We ran DFT (r2SCAN) on H interstitial at the Si-core Lomer dislocation in SiC in F-43m (Burgers vector 1/2⟨110⟩, line along ⟨110⟩, glide plane (001), core structure: 5/7 ring, one defect per 12.3 Å of line) (remark: the crystal between the cell's cores is strongly sheared) and found that its shortest interatomic distance from H in the bulk crystal (charge state +1) is 1.11 Å and its Löwdin atomic charge on H in the bulk (q = +1) is 0.27 e.